[HISS] Pt_Si with additional H near the SiO2/Si(001) interface of model 3, in the silicon, 3.4 Å away from interface 1 (remark: one site in one model; the passivant doesn't stay bonded at the defect; not checked against measurements): (+1/0) charge transition level above the Si VBM = 0.44 eV, (0/-1) charge transition level above the Si VBM = 0.60 eV
[TASK] Si monovacancy near the interface between Si3N4 and Si(111), depth 3.7 Å in Si (interface 1), site coordinated by 4 Si (remark: one site in one model; the defect moves or rebonds away from this site; the same calculation in HSE06 missed its lab check): (0/-1) charge transition level above the Si VBM = 0.76 eV
[TASK] a Si vacancy near the interface of HfO2/SiO2 on Si(110), 0.8 Å into the Si from interface 1, the upper (110) face of Si against SiO2, at a site bonded to 1 O + 3 Si (remark: one site in one model; one charge is only metastable; includes a wider rearrangement of the stack; the carrier is trapped on other atoms nearby; the same calculation in HSE06 missed its lab check): (0/-1) charge transition level above the Si VBM = 1.19 eV, (-1/-2) charge transition level above the Si VBM = 1.75 eV
[HISS] phosphorus on the silicon site near the HfO2/silicon(001) interface, 0.4 Å into the silicon from its upper (001) interface with HfO2 (interface 1) (remark: one site in one model; one charge is only metastable; includes a wider rearrangement of the stack; the same calculation in HSE06 missed its lab check): (+1/0) charge transition level above the Si VBM = 2.22 eV
[hybrid DFT (HSE06)] interstitial O near the interfaces of ZrO2 on an interfacial SiO2 layer on Si(001), in a-SiO2 at a distance of 0.9 Å from interface 1, where the upper Si(001) surface meets SiO2, attached to 2 Si when q = +1 and 2 Si when q = -2 (remark: one site in one model; one charge is only metastable; its rebonding leaves an atom further out short of a bond; the defect moves or rebonds away from this site; not converged with the cell's size; its depth differs with its charge; this method missed its lab check): (-1/-2) charge transition level above the Si VBM = -1.27 eV, trap depth below the Si conduction band, -1/-2 transition = 2.40 eV, (-1/-2) charge transition level above the a-SiO2 VBM = 2.62 eV, trap level (-1/-2) below EC of a-SiO2 = 4.85 eV, (-1/-2) charge transition level above the a-ZrO2 VBM = 1.82 eV, trap level (-1/-2) below EC of a-ZrO2 = 3.25 eV
[TASK] tungsten on the silicon site near the Si4O5N2/silicon(001) interface, 1.4 Å deep in the a-Si4O5N2 layer measured from interface 2, bonded to 1 N and 3 O (remark: one site in one model; one charge is only metastable; includes a wider rearrangement of the stack; the same calculation in HSE06 missed its lab check): (+2/+1) charge transition level above the Si VBM = -0.93 eV
[hybrid DFT (HSE06)] Si monovacancy near the interface between Si2N2O and Si(001), depth 3.5 Å in Si (interface 2), site coordinated by 4 Si (remark: one site in one model; one charge is only metastable; includes a wider rearrangement of the stack; its rebonding leaves an atom further out short of a bond; this method missed its lab check): (+2/+1) charge transition level above the Si VBM = -0.31 eV, trap depth below the Si conduction band, +2/+1 transition = 1.44 eV, (+2/+1) charge transition level above the a-Si2N2O VBM = 1.48 eV, trap level (+2/+1) below EC of a-Si2N2O = 3.53 eV